Relaxed structures from a DFT study of Ti on Pt's site at the 1/2⟨110⟩ edge dislocation in Pt (Fm-3m)

They can include metastable forms and reference structures, such as a clean host or a free molecule. Learned potentials proposed many of the starting structures, and made any amorphous part.

The defect in the dipole's cell (Pt743Ti), relaxed in PBEsol with the first 502 atoms held:
744
Lattice="43.3988 0 0 0.072 27.0599 2.4003 0 0 9.6012" pbc="T T T"
Pt 17.412 1.173 0.75
Pt 43.316 1.232 0.742
Pt 14.518 1.335 0.722
Pt 2.809 1.381 0.715
Pt 5.726 1.518 0.681
Pt 11.602 1.488 0.688
Pt 8.665 1.58 0.66
Pt 37.28 7.6 0.739
Pt 20.682 7.667 0.737
Pt 40.041 7.738 0.734
Pt 17.937 7.819 0.743
Pt 42.781 7.883 0.747
Pt 28.937 0.619 0.839
Pt 26.065 0.703 0.82
Pt 31.805 0.658 0.829
Pt 23.182 0.847 0.796
Pt 34.682 0.78 0.806
Pt 37.563 0.927 0.787
Pt 20.296 1.009 0.775
Pt 40.439 1.08 0.767
Pt 2.082 8.025 0.79
Pt 15.229 7.973 0.779
Pt 12.57 8.113 0.848
Pt 4.732 8.146 0.865
Pt 9.952 8.165 0.94
Pt 7.347 8.165 0.953
Pt 4.16 3.632 1.438
Pt 13.181 3.594 1.448
Pt 7.147 3.736 1.368
Pt 10.206 3.72 1.379
Pt 38.896 3.206 1.547
Pt 18.976 3.287 1.53
Pt 16.093 3.446 1.497
Pt 41.762 3.354 1.523
Pt 1.244 3.5 1.489
Pt 27.537 2.889 1.6
Pt 30.361 2.869 1.604
Pt 33.193 2.94 1.588
Pt 24.699 2.99 1.579
Pt 21.845 3.13 1.555
Pt 36.039 3.062 1.568
Pt 38.565 9.943 1.554
Pt 19.439 10.027 1.564
Pt 41.279 10.098 1.567
Pt 16.738 10.197 1.588
Pt 0.58 10.257 1.594
Pt 3.273 10.402 1.622
Pt 14.047 10.358 1.616
Pt 5.969 10.489 1.647
Pt 11.354 10.469 1.641
Pt 41.15 17.002 1.604
Pt 0.471 17.15 1.611
Pt 16.879 17.1 1.604
Pt 14.154 17.236 1.605
Pt 3.203 17.269 1.608
Pt 5.941 17.346 1.603
Pt 11.42 17.329 1.602
Pt 8.681 17.368 1.6
Pt 8.66 10.507 1.666
Pt 8.688 5.866 1.974
Pt 5.533 5.843 2.118
Pt 2.531 5.758 2.249
Pt 11.842 5.82 2.151
Pt 20.533 5.422 2.327
Pt 37.377 5.354 2.34
Pt 40.203 5.492 2.32
Pt 17.694 5.571 2.301
Pt 43.044 5.632 2.295
Pt 14.817 5.712 2.26
Pt 4.418 26.31 2.348
Pt 28.963 5.125 2.381
Pt 31.757 5.147 2.376
Pt 26.166 5.177 2.37
Pt 34.561 5.232 2.36
Pt 23.356 5.284 2.35
Pt 39.872 12.318 2.374
Pt 18.147 12.415 2.383
Pt 42.578 12.48 2.388
Pt 1.885 12.632 2.4
Pt 15.444 12.582 2.395
Pt 4.597 12.744 2.408
Pt 12.735 12.714 2.404
Pt 7.311 12.796 2.412
Pt 10.022 12.786 2.411
Pt 15.608 19.448 2.42
Pt 42.407 19.356 2.429
Pt 1.774 19.486 2.419
Pt 4.543 19.587 2.405
Pt 7.31 19.64 2.396
Pt 10.076 19.632 2.397
Pt 12.842 19.562 2.407
Pt 36.299 25.715 2.437
Pt 21.693 25.793 2.423
Pt 39.183 25.865 2.411
Pt 18.806 25.957 2.397
Pt 42.058 26.018 2.387
Pt 15.921 26.121 2.374
Pt 1.537 26.17 2.368
Pt 13.036 26.275 2.353
Pt 1.36 1.307 3.129
Pt 15.967 1.255 3.136
Pt 13.063 1.415 3.107
Pt 4.264 1.453 3.1
Pt 10.136 1.548 3.07
Pt 7.193 1.566 3.065
Pt 35.895 7.538 3.145
Pt 22.062 7.597 3.141
Pt 19.306 7.742 3.137
Pt 38.662 7.667 3.135
Pt 41.415 7.81 3.138
Pt 27.502 0.648 3.232
Pt 30.369 0.623 3.238
Pt 33.243 0.714 3.218
Pt 24.624 0.771 3.207
Pt 21.739 0.927 3.186
Pt 36.123 0.852 3.197
Pt 39.002 1.004 3.178
Pt 18.854 1.091 3.163
Pt 41.877 1.156 3.155
Pt 16.577 7.897 3.157
Pt 0.738 7.955 3.165
Pt 13.893 8.047 3.209
Pt 3.413 8.092 3.224
Pt 41.202 14.703 3.189
Pt 16.824 14.803 3.191
Pt 0.512 14.858 3.198
Pt 14.113 14.948 3.196
Pt 3.228 14.984 3.2
Pt 11.395 15.045 3.199
Pt 5.949 15.063 3.201
Pt 8.673 15.086 3.201
Pt 40.861 21.53 3.245
Pt 17.132 21.625 3.233
Pt 0.288 21.669 3.225
Pt 3.105 21.793 3.205
Pt 14.31 21.76 3.21
Pt 5.91 21.883 3.187
Pt 8.705 21.911 3.182
Pt 11.502 21.864 3.191
Pt 6.042 8.174 3.312
Pt 11.258 8.158 3.294
Pt 8.649 8.152 3.365
Pt 5.642 3.694 3.805
Pt 8.679 3.743 3.753
Pt 11.704 3.664 3.817
Pt 20.412 3.208 3.944
Pt 40.328 3.28 3.936
Pt 17.537 3.367 3.915
Pt 43.2 3.428 3.908
Pt 14.642 3.522 3.876
Pt 2.696 3.568 3.866
Pt 26.121 2.932 3.99
Pt 28.95 2.867 4.005
Pt 31.775 2.895 3.998
Pt 34.614 2.997 3.978
Pt 23.274 3.057 3.967
Pt 37.467 3.132 3.958
Pt 39.924 10.019 3.959
Pt 18.087 10.111 3.975
Pt 42.631 10.178 3.98
Pt 1.927 10.334 4.009
Pt 15.392 10.281 4.002
Pt 12.701 10.422 4.028
Pt 4.62 10.455 4.034
Pt 42.508 17.078 4.01
Pt 1.836 17.214 4.011
Pt 15.518 17.173 4.006
Pt 4.572 17.314 4.006
Pt 12.788 17.289 4.004
Pt 7.311 17.365 4.002
Pt 10.051 17.356 4.001
Pt 39.298 23.667 4.043
Pt 18.685 23.761 4.029
Pt 42.165 23.816 4.018
Pt 15.818 23.917 4.005
Pt 1.624 23.961 3.997
Pt 4.471 24.086 3.977
Pt 12.964 24.055 3.982
Pt 7.304 24.162 3.959
Pt 10.127 24.151 3.961
Pt 7.317 10.505 4.061
Pt 10.005 10.495 4.056
Pt 7.119 5.864 4.41
Pt 10.266 5.852 4.442
Pt 4.008 5.808 4.603
Pt 13.348 5.773 4.622
Pt 21.946 5.351 4.739
Pt 38.789 5.422 4.731
Pt 19.116 5.496 4.715
Pt 16.263 5.643 4.684
Pt 41.62 5.563 4.709
Pt 1.079 5.698 4.677
Pt 11.596 26.341 4.74
Pt 5.856 26.368 4.736
Pt 8.725 26.417 4.723
Pt 27.565 5.142 4.778
Pt 30.359 5.126 4.781
Pt 24.762 5.225 4.761
Pt 33.158 5.183 4.77
Pt 35.968 5.289 4.751
Pt 41.225 12.399 4.781
Pt 16.796 12.501 4.79
Pt 0.532 12.559 4.795
Pt 3.24 12.694 4.805
Pt 14.09 12.654 4.8
Pt 5.954 12.777 4.811
Pt 8.666 12.799 4.812
Pt 11.379 12.758 4.808
Pt 41.029 19.284 4.829
Pt 0.39 19.424 4.825
Pt 16.989 19.379 4.824
Pt 3.159 19.541 4.813
Pt 14.225 19.51 4.814
Pt 5.927 19.62 4.8
Pt 8.693 19.644 4.795
Pt 11.458 19.604 4.801
Pt 37.743 25.79 4.824
Pt 20.248 25.875 4.81
Pt 40.621 25.941 4.799
Pt 17.364 26.039 4.785
Pt 0.098 26.094 4.778
Pt 2.978 26.243 4.759
Pt 14.478 26.2 4.764
Pt 43.316 1.232 5.543
Pt 14.518 1.335 5.522
Pt 2.809 1.381 5.516
Pt 5.725 1.518 5.482
Pt 11.602 1.488 5.488
Pt 8.665 1.58 5.461
Pt 37.28 7.6 5.54
Pt 20.682 7.667 5.538
Pt 40.041 7.738 5.535
Pt 17.937 7.819 5.544
Pt 42.781 7.883 5.548
Pt 28.937 0.619 5.64
Pt 26.065 0.703 5.62
Pt 31.805 0.658 5.629
Pt 23.182 0.847 5.596
Pt 34.682 0.78 5.607
Pt 37.563 0.927 5.588
Pt 20.296 1.009 5.575
Pt 40.439 1.08 5.568
Pt 17.412 1.173 5.55
Pt 2.082 8.025 5.591
Pt 15.229 7.973 5.579
Pt 12.57 8.113 5.649
Pt 42.556 14.782 5.594
Pt 1.869 14.926 5.6
Pt 15.47 14.881 5.594
Pt 4.588 15.03 5.601
Pt 12.755 15.003 5.598
Pt 7.311 15.082 5.602
Pt 10.034 15.073 5.6
Pt 18.548 21.551 5.645
Pt 42.275 21.6 5.635
Pt 1.698 21.734 5.615
Pt 15.719 21.695 5.622
Pt 4.509 21.844 5.595
Pt 12.904 21.818 5.6
Pt 7.308 21.906 5.583
Pt 10.102 21.896 5.585
Pt 4.732 8.146 5.665
Pt 9.952 8.165 5.741
Pt 39.442 21.459 5.657
Pt 7.347 8.165 5.753
Pt 4.16 3.632 6.238
Pt 13.181 3.594 6.249
Pt 7.147 3.735 6.168
Pt 10.206 3.72 6.18
Pt 38.896 3.205 6.348
Pt 18.976 3.287 6.331
Pt 16.093 3.446 6.298
Pt 41.762 3.354 6.324
Pt 1.244 3.5 6.29
Pt 27.537 2.889 6.4
Pt 30.361 2.869 6.405
Pt 33.193 2.94 6.389
Pt 24.699 2.99 6.379
Pt 21.845 3.13 6.356
Pt 36.039 3.062 6.368
Pt 38.565 9.943 6.354
Pt 19.439 10.027 6.365
Pt 41.279 10.098 6.368
Pt 16.738 10.197 6.388
Pt 0.58 10.257 6.395
Pt 3.273 10.402 6.422
Pt 14.048 10.358 6.416
Pt 5.969 10.489 6.448
Pt 11.354 10.469 6.441
Pt 41.15 17.002 6.404
Pt 0.471 17.15 6.412
Pt 16.879 17.1 6.404
Pt 14.154 17.236 6.406
Pt 3.203 17.269 6.409
Pt 5.941 17.346 6.404
Pt 11.42 17.329 6.403
Pt 8.681 17.368 6.401
Pt 20.124 23.681 6.444
Pt 40.733 23.742 6.43
Pt 17.25 23.84 6.417
Pt 0.196 23.89 6.408
Pt 3.049 24.027 6.387
Pt 14.389 23.989 6.393
Pt 5.89 24.133 6.367
Pt 11.543 24.111 6.371
Pt 8.715 24.169 6.358
Pt 8.66 10.507 6.466
Pt 37.859 23.594 6.459
Pt 8.688 5.866 6.775
Pt 5.533 5.843 6.918
Pt 2.531 5.758 7.05
Pt 11.842 5.82 6.951
Pt 20.533 5.422 7.128
Pt 37.377 5.354 7.141
Pt 40.203 5.492 7.121
Pt 17.694 5.571 7.102
Pt 43.044 5.632 7.095
Pt 14.817 5.712 7.061
Pt 4.418 26.31 7.148
Pt 7.292 26.408 7.126
Pt 10.159 26.393 7.129
Pt 28.963 5.125 7.181
Pt 31.757 5.147 7.177
Pt 26.166 5.177 7.171
Pt 34.561 5.232 7.161
Pt 23.356 5.284 7.151
Pt 39.872 12.318 7.175
Pt 18.147 12.415 7.183
Pt 42.578 12.48 7.188
Pt 1.885 12.632 7.2
Pt 15.444 12.582 7.196
Pt 4.597 12.744 7.208
Pt 12.735 12.714 7.205
Pt 7.311 12.796 7.213
Pt 10.022 12.786 7.211
Pt 15.608 19.448 7.22
Pt 42.407 19.356 7.229
Pt 1.774 19.486 7.22
Pt 4.543 19.587 7.206
Pt 7.31 19.64 7.197
Pt 10.076 19.632 7.197
Pt 12.842 19.562 7.208
Pt 36.299 25.715 7.237
Pt 21.693 25.793 7.224
Pt 39.183 25.865 7.211
Pt 18.806 25.957 7.197
Pt 42.058 26.018 7.188
Pt 15.921 26.121 7.175
Pt 1.537 26.17 7.169
Pt 13.036 26.275 7.153
Pt 1.36 1.307 7.93
Pt 15.967 1.255 7.937
Pt 13.063 1.415 7.907
Pt 4.264 1.453 7.901
Pt 10.136 1.548 7.87
Pt 7.193 1.566 7.866
Pt 35.895 7.538 7.946
Pt 22.062 7.597 7.942
Pt 19.306 7.742 7.938
Pt 38.662 7.667 7.936
Pt 41.415 7.81 7.938
Pt 27.502 0.648 8.032
Pt 30.369 0.623 8.039
Pt 33.243 0.714 8.018
Pt 24.624 0.771 8.008
Pt 21.739 0.927 7.986
Pt 36.123 0.852 7.997
Pt 39.002 1.004 7.978
Pt 18.854 1.091 7.963
Pt 41.877 1.156 7.956
Pt 16.577 7.897 7.957
Pt 0.738 7.955 7.966
Pt 13.893 8.047 8.01
Pt 3.413 8.092 8.025
Pt 41.202 14.703 7.989
Pt 16.824 14.803 7.991
Pt 0.512 14.858 7.998
Pt 14.113 14.948 7.997
Pt 3.228 14.984 8.001
Pt 11.395 15.045 7.999
Pt 5.949 15.063 8.002
Pt 8.673 15.086 8.002
Pt 40.861 21.53 8.046
Pt 17.132 21.625 8.033
Pt 0.288 21.669 8.025
Pt 3.105 21.793 8.005
Pt 14.31 21.76 8.011
Pt 5.91 21.883 7.988
Pt 8.705 21.911 7.982
Pt 11.502 21.864 7.991
Pt 6.042 8.174 8.112
Pt 11.258 8.158 8.095
Pt 8.649 8.152 8.166
Pt 5.642 3.694 8.605
Pt 8.679 3.743 8.554
Pt 11.704 3.664 8.617
Pt 20.412 3.208 8.744
Pt 40.328 3.28 8.737
Pt 17.537 3.367 8.716
Pt 43.2 3.428 8.709
Pt 14.642 3.523 8.676
Pt 2.696 3.568 8.667
Pt 26.121 2.932 8.791
Pt 28.95 2.867 8.806
Pt 31.775 2.895 8.799
Pt 34.614 2.997 8.779
Pt 23.274 3.057 8.768
Pt 37.467 3.132 8.758
Pt 39.924 10.019 8.759
Pt 18.087 10.111 8.775
Pt 42.631 10.178 8.78
Pt 1.927 10.334 8.809
Pt 15.392 10.281 8.803
Pt 12.701 10.422 8.828
Pt 4.62 10.455 8.834
Pt 42.508 17.078 8.81
Pt 1.836 17.214 8.811
Pt 15.518 17.173 8.807
Pt 4.572 17.314 8.806
Pt 12.788 17.289 8.805
Pt 7.311 17.365 8.802
Pt 10.051 17.356 8.802
Pt 39.298 23.667 8.844
Pt 18.685 23.761 8.83
Pt 42.165 23.816 8.819
Pt 15.818 23.917 8.805
Pt 1.624 23.961 8.798
Pt 4.471 24.086 8.777
Pt 12.964 24.055 8.782
Pt 7.304 24.162 8.76
Pt 10.127 24.151 8.762
Pt 7.317 10.505 8.862
Pt 10.005 10.495 8.857
Pt 7.119 5.864 9.211
Pt 10.266 5.852 9.242
Pt 4.008 5.808 9.403
Pt 13.348 5.773 9.423
Pt 21.946 5.351 9.539
Pt 38.789 5.422 9.531
Pt 19.116 5.496 9.516
Pt 16.263 5.643 9.485
Pt 41.62 5.563 9.51
Pt 1.079 5.698 9.477
Pt 11.596 26.341 9.541
Pt 5.856 26.368 9.536
Pt 8.725 26.417 9.523
Pt 27.565 5.142 9.578
Pt 30.359 5.126 9.581
Pt 24.762 5.225 9.562
Pt 33.158 5.183 9.57
Pt 35.968 5.289 9.551
Pt 41.225 12.399 9.581
Pt 16.796 12.501 9.59
Pt 0.532 12.559 9.595
Pt 3.24 12.694 9.605
Pt 14.09 12.654 9.601
Pt 5.954 12.777 9.611
Pt 8.666 12.799 9.613
Pt 11.379 12.758 9.609
Pt 41.029 19.284 9.63
Pt 0.39 19.424 9.626
Pt 16.989 19.379 9.625
Pt 3.159 19.541 9.613
Pt 14.225 19.51 9.614
Pt 5.927 19.62 9.6
Pt 8.693 19.644 9.596
Pt 11.458 19.604 9.602
Pt 37.743 25.79 9.624
Pt 20.248 25.875 9.61
Pt 40.621 25.941 9.599
Pt 17.364 26.039 9.586
Pt 0.098 26.094 9.578
Pt 2.978 26.243 9.559
Pt 14.478 26.2 9.565
Pt 42.556 14.782 10.395
Pt 1.869 14.926 10.4
Pt 15.47 14.881 10.395
Pt 4.588 15.03 10.401
Pt 12.755 15.003 10.398
Pt 7.311 15.082 10.402
Pt 10.034 15.073 10.401
Pt 18.548 21.551 10.445
Pt 42.275 21.6 10.436
Pt 1.698 21.734 10.415
Pt 15.719 21.695 10.422
Pt 4.509 21.844 10.396
Pt 12.904 21.818 10.4
Pt 7.308 21.906 10.383
Pt 10.102 21.896 10.385
Pt 39.443 21.459 10.458
Pt 20.124 23.681 11.244
Pt 40.733 23.742 11.23
Pt 17.25 23.84 11.217
Pt 0.196 23.89 11.208
Pt 3.049 24.027 11.188
Pt 14.389 23.989 11.194
Pt 5.89 24.133 11.167
Pt 11.543 24.111 11.171
Pt 8.715 24.169 11.158
Pt 37.859 23.594 11.26
Pt 7.292 26.408 11.927
Pt 10.159 26.393 11.93
Pt 23.446 7.535 0.747
Pt 26.214 7.441 0.76
Pt 28.977 7.398 0.766
Pt 31.74 7.414 0.763
Pt 34.51 7.485 0.752
Pt 24.976 16.616 1.519
Pt 27.681 16.558 1.47
Pt 33.054 16.568 1.511
Pt 27.623 9.692 1.559
Pt 30.358 9.678 1.559
Pt 33.098 9.716 1.556
Pt 24.887 9.755 1.556
Pt 35.835 9.81 1.551
Pt 22.156 9.873 1.554
Pt 35.751 16.686 1.55
Pt 22.281 16.765 1.558
Pt 38.446 16.844 1.584
Pt 19.586 16.938 1.59
Pt 29.029 18.888 2.206
Pt 31.637 18.848 2.252
Pt 26.42 18.872 2.276
Pt 34.264 18.925 2.332
Pt 26.281 11.998 2.358
Pt 29.001 11.955 2.358
Pt 31.722 11.97 2.357
Pt 34.443 12.042 2.361
Pt 23.564 12.097 2.363
Pt 20.852 12.244 2.37
Pt 37.161 12.164 2.364
Pt 23.783 18.992 2.354
Pt 21.096 19.15 2.407
Pt 36.936 19.066 2.397
Pt 39.656 19.212 2.426
Pt 18.365 19.306 2.426
Pt 27.518 25.496 2.495
Pt 30.467 25.468 2.504
Pt 24.597 25.629 2.452
Pt 33.394 25.567 2.466
Pt 30.363 14.248 3.124
Pt 27.653 14.263 3.127
Pt 27.595 7.406 3.164
Pt 30.359 7.392 3.166
Pt 33.125 7.441 3.158
Pt 24.829 7.48 3.153
Pt 24.939 14.329 3.156
Pt 33.078 14.284 3.153
Pt 35.789 14.391 3.163
Pt 22.232 14.465 3.167
Pt 38.495 14.54 3.175
Pt 19.529 14.633 3.179
Pt 22.845 21.33 3.299
Pt 35.122 21.263 3.323
Pt 38.016 21.39 3.273
Pt 19.971 21.477 3.259
Pt 25.81 21.217 3.407
Pt 32.11 21.182 3.467
Pt 28.964 21.168 3.604
Pt 29.015 16.527 3.888
Pt 31.718 16.535 3.911
Pt 26.31 16.567 3.919
Pt 34.403 16.62 3.941
Pt 23.627 16.685 3.948
Pt 26.254 9.71 3.959
Pt 28.991 9.661 3.967
Pt 31.728 9.684 3.959
Pt 23.519 9.808 3.953
Pt 34.468 9.757 3.952
Pt 20.796 9.947 3.957
Pt 37.201 9.874 3.951
Pt 37.093 16.763 3.968
Pt 20.938 16.85 3.976
Pt 39.794 16.923 3.995
Pt 18.236 17.02 3.999
Pt 24.477 23.449 4.112
Pt 33.497 23.39 4.135
Pt 36.414 23.52 4.079
Pt 21.568 23.6 4.062
Pt 27.447 23.322 4.183
Pt 30.505 23.301 4.206
Pt 27.726 18.849 4.643
Pt 30.331 18.848 4.627
Pt 25.104 18.925 4.719
Pt 32.948 18.876 4.693
Pt 24.921 12.039 4.762
Pt 27.64 11.967 4.755
Pt 30.361 11.953 4.754
Pt 33.083 11.997 4.76
Pt 35.802 12.099 4.762
Pt 22.208 12.167 4.766
Pt 38.517 12.239 4.769
Pt 19.5 12.328 4.776
Pt 35.594 18.994 4.771
Pt 22.445 19.071 4.787
Pt 38.29 19.138 4.815
Pt 19.736 19.229 4.82
Pt 23.141 25.711 4.839
Pt 28.99 25.457 4.906
Pt 31.936 25.509 4.889
Pt 26.053 25.556 4.875
Pt 34.851 25.641 4.852
Pt 23.445 7.532 5.547
Pt 29.007 14.241 5.525
Pt 31.715 14.257 5.549
Pt 26.214 7.435 5.561
Pt 28.977 7.393 5.571
Pt 31.74 7.408 5.564
Pt 34.511 7.483 5.552
Pt 26.301 14.286 5.552
Pt 34.429 14.333 5.562
Pt 23.589 14.392 5.565
Pt 20.882 14.546 5.573
Pt 37.141 14.462 5.568
Pt 39.848 14.62 5.581
Pt 18.177 14.718 5.585
Pt 24.315 21.269 5.74
Pt 36.577 21.324 5.694
Pt 21.403 21.403 5.678
Pt 33.636 21.218 5.78
Pt 27.362 21.185 5.897
Pt 30.547 21.167 5.949
Pt 27.68 16.533 6.336
Pt 30.347 16.519 6.328
Pt 24.975 16.622 6.349
Pt 33.053 16.574 6.341
Pt 24.882 9.744 6.354
Pt 27.622 9.689 6.364
Pt 30.36 9.676 6.364
Pt 33.103 9.705 6.354
Pt 35.837 9.81 6.352
Pt 22.155 9.872 6.354
Pt 35.751 16.687 6.358
Pt 22.28 16.766 6.365
Pt 38.446 16.842 6.381
Pt 19.586 16.936 6.387
Pt 25.953 23.381 6.55
Pt 23.02 23.523 6.486
Pt 34.96 23.454 6.505
Pt 28.97 23.281 6.61
Pt 32.012 23.336 6.575
Pt 29.026 18.823 7.035
Pt 31.639 18.867 7.046
Pt 26.415 18.89 7.071
Pt 34.268 18.932 7.135
Pt 26.277 11.992 7.155
Pt 29.001 11.983 7.157
Pt 31.726 11.965 7.154
Pt 34.444 12.041 7.16
Pt 23.563 12.095 7.163
Pt 20.852 12.243 7.17
Pt 37.161 12.163 7.164
Pt 23.779 18.998 7.157
Pt 36.939 19.066 7.198
Pt 21.093 19.151 7.209
Pt 39.657 19.212 7.225
Pt 18.364 19.306 7.225
Pt 27.523 25.49 7.293
Pt 30.461 25.461 7.302
Pt 24.596 25.632 7.256
Pt 33.396 25.571 7.271
Pt 27.668 14.305 7.949
Pt 30.347 14.29 7.947
Pt 27.596 7.412 7.968
Pt 30.358 7.399 7.97
Pt 33.124 7.441 7.961
Pt 24.83 7.479 7.956
Pt 24.948 14.333 7.96
Pt 33.068 14.289 7.956
Pt 35.789 14.389 7.963
Pt 22.231 14.462 7.967
Pt 38.498 14.538 7.974
Pt 19.526 14.63 7.978
Pt 22.85 21.334 8.103
Pt 35.119 21.268 8.127
Pt 38.016 21.391 8.073
Pt 19.971 21.477 8.06
Pt 25.828 21.224 8.22
Pt 32.093 21.189 8.279
Pt 28.959 21.146 8.377
Pt 31.668 16.547 8.709
Pt 26.36 16.574 8.718
Ti 29.017 16.563 8.704
Pt 34.418 16.622 8.741
Pt 23.612 16.686 8.749
Pt 26.255 9.719 8.759
Pt 28.991 9.689 8.761
Pt 31.728 9.692 8.76
Pt 23.521 9.807 8.754
Pt 34.467 9.756 8.753
Pt 20.796 9.946 8.758
Pt 37.201 9.873 8.752
Pt 37.112 16.764 8.769
Pt 20.92 16.852 8.777
Pt 39.799 16.923 8.796
Pt 18.231 17.021 8.799
Pt 24.483 23.449 8.915
Pt 33.491 23.39 8.938
Pt 36.414 23.522 8.88
Pt 21.569 23.601 8.863
Pt 27.46 23.312 8.987
Pt 30.491 23.29 9.006
Pt 27.719 18.843 9.421
Pt 30.341 18.842 9.408
Pt 25.102 18.922 9.515
Pt 32.952 18.874 9.49
Pt 24.921 12.04 9.56
Pt 27.643 11.997 9.555
Pt 30.359 11.982 9.554
Pt 33.084 11.999 9.557
Pt 35.804 12.096 9.562
Pt 22.206 12.164 9.566
Pt 38.517 12.238 9.569
Pt 19.499 12.328 9.576
Pt 35.598 18.997 9.57
Pt 22.442 19.074 9.587
Pt 38.294 19.141 9.617
Pt 19.732 19.231 9.622
Pt 23.143 25.71 9.639
Pt 28.991 25.459 9.704
Pt 31.928 25.506 9.686
Pt 26.06 25.555 9.673
Pt 34.849 25.64 9.653
Pt 29.008 14.299 10.311
Pt 31.724 14.259 10.347
Pt 26.291 14.288 10.351
Pt 34.437 14.328 10.357
Pt 23.581 14.388 10.36
Pt 20.878 14.547 10.372
Pt 37.145 14.462 10.368
Pt 39.849 14.621 10.383
Pt 18.176 14.719 10.387
Pt 24.319 21.267 10.541
Pt 36.579 21.326 10.494
Pt 21.401 21.404 10.477
Pt 33.634 21.216 10.581
Pt 27.411 21.187 10.75
Pt 30.512 21.166 10.789
Pt 30.348 16.544 11.064
Pt 25.956 23.376 11.344
Pt 23.018 23.522 11.285
Pt 34.961 23.452 11.305
Pt 28.975 23.307 11.419
Pt 32.007 23.331 11.369
